tetragonal AgMgAlF6 [No. 131]
functional: DFT (r2SCAN)
formation energy: -3.24 eV/atom

orthorhombic Cs2La3YCl14 [No. 63]
functional: DFT (r2SCAN)
formation energy: -2.65 eV/atom

ScPtP [Pnma]
functional: hybrid DFT (HSE06)
formation energy: -1.42 eV/atom

K3Nb3O6(BO3)2 [P-62m]
functional: DFT (r2SCAN)
formation energy: -2.75 eV/atom